Simulation summary

Q: What does transition-state theory on r2SCAN+rVV10 give for one N2 molecule in vitreous CaMgSi2O6 (at one cell's bottleneck, in a ring of 1 Ca, 1 Mg, 3 Si and 5 O atoms, centred 1.49 Å from the nearest atom of the undisturbed glass, closest contact N to O 2.34 Å) (remark: not checked against measurements; a learned potential made the glass; bonds of the glass change; a lower path may be missing; uncertain by an order of magnitude or more; a real film may be far more permeable)?
A: The log_10 of the 25 °C dilute-gas permeability through that cell, expressed in mol s⁻¹ m⁻¹ Pa⁻¹ is -71.7, the log_10 of the 200 °C dilute-gas permeability through that cell, expressed in mol s⁻¹ m⁻¹ Pa⁻¹ is -51.0, the log_10 of the 400 °C dilute-gas permeability through that cell, expressed in mol s⁻¹ m⁻¹ Pa⁻¹ is -40.5 and the log_10 of the 900 °C dilute-gas permeability through that cell, expressed in mol s⁻¹ m⁻¹ Pa⁻¹ is -29.8.

Q: What does transition-state theory on r2SCAN+rVV10 give for one H2 molecule in amorphous GeO2 (at one cell's bottleneck, in a ring of 9 Ge and 9 O atoms, centred 2 Å from the nearest atom of the undisturbed glass, closest contact H to O 2.09 Å) (remark: not checked against measurements; a learned potential made the glass; uncertain by an order of magnitude or more; a real film may be far more permeable)?
A: The log_10 of the 25 °C dilute-gas permeability through that cell, expressed in mol s⁻¹ m⁻¹ Pa⁻¹ is -24.0, the log_10 of the 200 °C dilute-gas permeability through that cell, expressed in mol s⁻¹ m⁻¹ Pa⁻¹ is -20.0 and the log_10 of the 400 °C dilute-gas permeability through that cell, expressed in mol s⁻¹ m⁻¹ Pa⁻¹ is -18.0.

Task: estimate the transition-state theory on r2SCAN+rVV10 result for one NH3 molecule in vitreous GeS2 (at one cell's bottleneck, centred 2.23 Å from the nearest atom of the undisturbed glass, closest contact N to Ge 2.23 Å) (remark: not checked against measurements; a learned potential made the glass; a lower path may be missing; uncertain by an order of magnitude or more; a real film may be far more permeable).
Answer: log_10 of the 200 °C dilute-gas permeability through that cell, expressed in mol s⁻¹ m⁻¹ Pa⁻¹ -15.7 and log_10 of the 400 °C dilute-gas permeability through that cell, expressed in mol s⁻¹ m⁻¹ Pa⁻¹ -15.6

Task: estimate the transition-state theory on r2SCAN+rVV10 result for one CO2 molecule in vitreous As2Se3 (at one cell's bottleneck, in a ring of 9 As and 8 Se atoms, centred 2.72 Å from the nearest atom of the undisturbed glass, closest contact O to As 2.80 Å) (remark: not checked against measurements; a learned potential made the glass; a lower path may be missing; uncertain by an order of magnitude or more; a real film may be far more permeable).
Answer: log_10 of the 25 °C dilute-gas permeability through that cell, expressed in mol s⁻¹ m⁻¹ Pa⁻¹ -29.3, log_10 of the 200 °C dilute-gas permeability through that cell, expressed in mol s⁻¹ m⁻¹ Pa⁻¹ -24.3 and log_10 of the 400 °C dilute-gas permeability through that cell, expressed in mol s⁻¹ m⁻¹ Pa⁻¹ -21.6

Q: What does transition-state theory on rev-vdW-DF2 on r2SCAN+rVV10 geometries give for one Kr atom in amorphous Ta2O5 (remark: not checked against measurements; a learned potential made the glass; uncertain by an order of magnitude or more; a real film may be far more permeable; in some cells one of the path's saddles is unconfirmed, so the barrier may be too low, or the energy may include a settling of the glass)?
A: The common logarithm of the infinite-dilution permeability in mol m⁻¹ s⁻¹ Pa⁻¹ at T = 25 °C (median of 5 supercells) is -79.6, the common logarithm of the infinite-dilution permeability in mol m⁻¹ s⁻¹ Pa⁻¹ at T = 200 °C (median of 5 supercells) is -55.6 and the common logarithm of the infinite-dilution permeability in mol m⁻¹ s⁻¹ Pa⁻¹ at T = 400 °C (median of 5 supercells) is -43.4.

Task: estimate the transition-state theory on r2SCAN+rVV10 result for one He atom in amorphous MgSiO3 (remark: not checked against measurements; a learned potential made the glass; uncertain by an order of magnitude or more; a real film may be far more permeable).
Answer: common logarithm of the infinite-dilution permeability in mol m⁻¹ s⁻¹ Pa⁻¹ at T = 25 °C (median of 5 supercells) -30.9, common logarithm of the infinite-dilution permeability in mol m⁻¹ s⁻¹ Pa⁻¹ at T = 200 °C (median of 5 supercells) -24.4, common logarithm of the infinite-dilution permeability in mol m⁻¹ s⁻¹ Pa⁻¹ at T = 400 °C (median of 5 supercells) -21.2 and common logarithm of the infinite-dilution permeability in mol m⁻¹ s⁻¹ Pa⁻¹ at T = 900 °C (median of 5 supercells) -17.8